Calculations on monoclinic C26H28Cl2N4O2RuS2 [C2] with r²SCAN+rVV10 shifted to the HSE06 gap yield a n∞ of 1.93, a clamped-ion dielectric permittivity ε(∞) of 3.73, a refractive index at a wavelength of 589 nm of 2.06, an optical birefringence (λ → ∞) of 0.417, a Δn at 589 nm of 0.591 and an Abbe number of 7.0. Calculations on monoclinic PtGeF6 [C2/m] with r²SCAN+rVV10 shifted to the HSE06 gap yield a n∞ of 1.62, a clamped-ion dielectric permittivity ε(∞) of 2.64, a refractive index at a wavelength of 589 nm of 1.64, an optical birefringence (λ → ∞) of 0.079, a Δn at 589 nm of 0.083 and an Abbe number of 48. Calculations on orthorhombic iron orthovanadate [Pnc2] with r²SCAN+U shifted to the HSE06 gap yield a n∞ of 2.62, a clamped-ion dielectric permittivity ε(∞) of 6.84, a refractive index at a wavelength of 589 nm of 2.84, an optical birefringence (λ → ∞) of 0.287, a Δn at 589 nm of 0.381 and an Abbe number of 8.4. With r²SCAN shifted to the HSE06 gap, we obtain for Ba2Mg(OH)6 [P21/c] a n∞ of 1.69, a clamped-ion dielectric permittivity ε(∞) of 2.86, a refractive index at a wavelength of 589 nm of 1.71, an optical birefringence (λ → ∞) of 0.017, a Δn at 589 nm of 0.017 and an Abbe number of 59. With r²SCAN+rVV10 shifted to the HSE06 gap, we obtain for monoclinic Ba2UNpS6 [P2_1/c] a n∞ of 2.85, a clamped-ion dielectric permittivity ε(∞) of 8.12, a refractive index at a wavelength of 589 nm of 1.74, an optical birefringence (λ → ∞) of 0.085, a Δn at 589 nm of 0.454 and a direct absorption onset at α = 1 μm⁻¹ of 1.16 eV. Calculations on orthorhombic Al4VO7 [Cmcm] with r²SCAN+U shifted to the HSE06 gap yield a n∞ of 1.68, a clamped-ion dielectric permittivity ε(∞) of 2.81, a refractive index at a wavelength of 589 nm of 1.70, an optical birefringence (λ → ∞) of 0.014, a Δn at 589 nm of 0.018 and a direct absorption onset at α = 1 μm⁻¹ of 3.38 eV. With r²SCAN+U+rVV10 shifted to the HSE06 gap, we obtain for monoclinic Ca5MnBr12 [C2/m] a n∞ of 1.80, a clamped-ion dielectric permittivity ε(∞) of 3.23, a refractive index at a wavelength of 589 nm of 1.83, an optical birefringence (λ → ∞) of 0.032, a Δn at 589 nm of 0.035 and an Abbe number of 34. With r²SCAN shifted to the HSE06 gap, we obtain for hexagonal CaMnOS [P6_3mc] a n∞ of 2.13, a clamped-ion dielectric permittivity ε(∞) of 4.52, a refractive index at a wavelength of 589 nm of 2.21, an optical birefringence (λ → ∞) of 0.127, a Δn at 589 nm of 0.166 and an Abbe number of 17.